Calculated properties

(010)-oriented ordered Cd0.6Zn0.4S0.6Te0.4 surface in Cm, d_slab = 6.3 Å
functional: GGA-PBEsol
γ_surf: 0.37 J/m2